Calculated properties

With HSE06 at r2SCAN's lattice, we obtain for a H interstitial ($\mathrm{H_{i}}$) in wurtzite BeO (charge -1, C3v symmetry, local vibrational mode: the 2nd highest of 2) a mode frequency (harmonic) of 1675 cm^-1. Calculations on an O–O defect pair ($\mathrm{O_{i}}$–$\mathrm{O_{i}}$) in monoclinic O$_{2}$Zr in P2$_{1}$/c (charge +2, C1 symmetry, local vibrational mode: the highest of 2, mainly a stretch of O-O) with HSE06 at r2SCAN's lattice (remark: its lab check passed, but had no case like this) yield a mode frequency (harmonic) of 982 cm^-1. With rev-vdW-DF2, we obtain for the band of the symmetric Ti-O stretch of O bonded to three Ti (mixed with the motion of the slab's own bonds; the 3rd highest in wavenumber of 3 such; 2 modes per cell) on TiN(111), with a full layer of O in the places of the next N (supercell cross-section 0.9 nm²) (remark: such values missed their lab check in r2SCAN+rVV10; an idealized termination; less sure, as it couples to atoms that were held) an intensity-weighted mean harmonic frequency of 303 cm^-1. With PBEsol, we obtain for the band of the twist of NH2 bonded to two Si (mixed with the Mo-N stretch of N bonded to Mo and Si; Si-N stretch of N bonded to Mo and Si; the lower in wavenumber of 2 such; one mode per cell) at the reacting site after the step N-MoF5* + N2H4 → N-MoF4(NHNH2)* + HF (earlier: MoF6 binds at N-H and loses F as HF; one surface proton had also moved) on NH$_{2}$/NH-terminated β-Si$_{3}$N$_{4}$(0001) (6.0 NH$_{2}$ nm⁻², 6.0 NH nm⁻²) (supercell cross-section 1.5 nm²) (remark: such values missed their lab check in r2SCAN+rVV10; the product may have lower forms) a harmonic normal-mode frequency of 1064 cm^-1. With r2SCAN, we obtain for a H–vacancy defect pair ($\mathrm{H_{i}}$–$\mathrm{V_{C}}$) in 4H-CSi (4H polytype, charge +1, Cs symmetry, local vibrational mode: the only one, mainly a stretch of Si-H) (remark: may depend on the cell's size and k-points; rough, as the stretch pulls hard on its neighbours) a mode frequency (harmonic) of 1622 cm^-1 and a harmonic frequency with the defect's H replaced by D of 1178 cm^-1. Calculations on a H–C defect pair ($\mathrm{H_{i}}$–$\mathrm{C_{O}}$) in alpha-quartz O$_{2}$Si (charge 0, C1 symmetry, local vibrational mode: the highest of 2, mainly a stretch of C-H) with r2SCAN yield a mode frequency (harmonic) of 3182 cm^-1, a harmonic frequency with the defect's H replaced by D of 2334 cm^-1 and a harmonic frequency with ¹³C substituted for ¹²C at the defect C atom of 3173 cm^-1. Calculations on a vacancy of N next to interstitial H in h-BN in P63/mmc (at the measured lattice, charge 0, Cs symmetry, local vibrational mode: the only one, mainly a stretch of B-H) with PBEsol yield a mode frequency (harmonic) of 2548 cm^-1. Calculations on the band of the bend of GeH bonded to two Si (the lower in wavenumber of 2 such; one mode per cell) at the reacting site after the step Cl* + H* → HCl(g) (with both atoms from the first of two neighbouring top atoms that aren't dimerised (SiH-Cl and GeH-H); each site atom also has an outer H) on otherwise hydrogen-saturated 2×1 silicon (001) surface (supercell cross-section 2.4 nm²) with r2SCAN+rVV10 (remark: the product may have lower forms) yield a harmonic normal-mode frequency of 490 cm^-1 and a harmonic band position after H → D exchange of 347 cm^-1. With RPBE at r2SCAN's lattice, we obtain for a H–Si defect pair ($\mathrm{H_{i}}$–$\mathrm{Si_{Hf}}$) in monoclinic HfO$_{2}$ in P2$_{1}$/c (charge -1, C1 symmetry, local vibrational mode: the highest of 6, mainly a stretch of Si-H) a mode frequency (harmonic) of 2700 cm^-1. With PBEsol at r2SCAN's lattice, we obtain for a Zn–Si defect pair (ZnGa–SiGa) in monoclinic GaInO$_{4}$Zn in P2/m (Ga and Zn ordered in rows, charge 0, C1 symmetry, local vibrational mode: the highest of 4) (remark: its lab check passed, but had no case like this) a mode frequency (harmonic) of 881 cm^-1. Calculations on the band of the wag of GeH2 bonded to two Ge (mixed with the twist of GeH2 bonded to two Ge; 2 modes per cell) at the reacting site before the step H* + H* → H2(g) (with both atoms from the first of two neighbouring top atoms that aren't dimerised (GeH-H and GeH-H); each site atom also has an outer H) on Ge(001)-(2×1) surface covered with adsorbed hydrogen (supercell cross-section 2.6 nm²) with rev-vdW-DF2 yield an intensity-weighted mean harmonic frequency of 549 cm^-1. Calculations on C on N's site next to interstitial H in wurtzite AlN in P63mc (charge 0, Cs symmetry, local vibrational mode: the only one, mainly a stretch of C-H) with r2SCAN yield a mode frequency (harmonic) of 3066 cm^-1, a harmonic frequency with the defect's H replaced by D of 2254 cm^-1 and a harmonic frequency with ¹³C substituted for ¹²C at the defect C atom of 3057 cm^-1. Calculations on a Zr–C defect pair (ZrGa–CO) in monoclinic Ga$_{2}$O$_{3}$ (charge -1, at a 6-fold site of Ga and a 4-fold site of O, C1 symmetry, local vibrational mode: the only one, mainly a stretch of Ga-C) with PBEsol at r2SCAN's lattice (remark: its lab check passed, but had no case like this) yield a mode frequency (harmonic) of 905 cm^-1. With r2SCAN+rVV10, we obtain for the band of the C-H stretch of CH bonded to three C (mixed with the motion of the slab's own bonds; 16 modes per cell) on diamond(100)-(2×1), with one H on each dimer atom (1.0 nm² cell) an intensity-weighted mean harmonic frequency of 3020 cm^-1, an anharmonic vibrational frequency in the Morse approximation of 2886 cm^-1 and a harmonic band position after H → D exchange of 2225 cm^-1. With RPBE at r2SCAN's lattice, we obtain for a Si–N defect pair (SiAl–NO) in corundum (Al$_{2}$O$_{3}$) (charge 0, C1 symmetry, local vibrational mode: the only one, mainly a stretch of Si-N) (remark: its lab check passed, but had no case like this) a mode frequency (harmonic) of 964 cm^-1. With ωB97X-D3(BJ), we obtain for gaseous HCOF⁺ (doublet, cation of: formyl fluoride) a harm. freq. (mode 1/6, ascending) of 515 cm^-1, a harm. freq. (mode 2/6, ascending) of 1008 cm^-1, a harm. freq. (mode 3/6, ascending) of 1193 cm^-1, a harm. freq. (mode 4/6, ascending) of 1320 cm^-1, a harm. freq. (mode 5/6, ascending) of 1619 cm^-1 and a harm. freq. (mode 6/6, ascending) of 3005 cm^-1. Calculations on the band of the Si-H stretch of SiH bonded to two Cl and Si (one mode per cell) at the reacting site after the step SiH2Cl2(g) → SiHCl2* + H* (at the two atoms of one dimer (bare Si and bare Si)) on clean Si0.5Ge0.5(001)-2×1 (supercell cross-section 2.5 nm²) with rev-vdW-DF2 (remark: the product may have lower forms) yield a harmonic normal-mode frequency of 2134 cm^-1. With r2SCAN+rVV10, we obtain for the band of the Si-H stretch of SiH3 bonded to Si (one mode per cell) at the reacting site after the step SiH4(g) → SiH3* + H* (at the two atoms of one dimer (bare Si and bare Si)) on clean Si0.25Ge0.75(001)-2×1 (2.5 nm² cell) (remark: the product may have lower forms) a harmonic normal-mode frequency of 2203 cm^-1, an anharmonic vibrational frequency in the Morse approximation of 2126 cm^-1 and a harmonic band position after H → D exchange of 1590 cm^-1. Calculations on gaseous MoCl2Br⁻ (quintet, anion of: bromodichloromolybdenum) with ωB97X-D3(BJ) yield a harm. freq. (mode 1/6, ascending) of 11 cm^-1, a harm. freq. (mode 2/6, ascending) of 78 cm^-1, a harm. freq. (mode 3/6, ascending) of 80 cm^-1, a harm. freq. (mode 4/6, ascending) of 215 cm^-1, a harm. freq. (mode 5/6, ascending) of 325 cm^-1 and a harm. freq. (mode 6/6, ascending) of 353 cm^-1. Calculations on a Ta–N defect pair (TaW–NSe) in 2H-Se$_{2}$W (2H polytype, at the measured lattice, charge -1, Cs symmetry, local vibrational mode: the 2nd highest of 4) with PBEsol yield a mode frequency (harmonic) of 574 cm^-1. Calculations on the band of the bend of NH bonded to C and two Cu (the 3rd highest in wavenumber of 4 such; one mode per cell) at the reacting site after the step aniline → NHPh* + H* (aniline dissociates at a bond to H) on uncovered (111) face of copper (supercell cross-section 0.9 nm²) with PBEsol (remark: such values missed their lab check in r2SCAN+rVV10; the product may have lower forms) yield a harmonic normal-mode frequency of 515 cm^-1. Calculations on a H–vacancy defect pair ($\mathrm{H_{i}}$–$\mathrm{V_{O}}$) in monoclinic ordered Hf$_{0.5}$Zr$_{0.5}$O$_{2}$ in Pc (polar orthorhombic phase, Hf and Zr in alternate (001) planes, charge -1, at a 4-fold site of O, C1 symmetry, local vibrational mode: the 2nd highest of 2) with PBEsol at r2SCAN's lattice yield a mode frequency (harmonic) of 1139 cm^-1.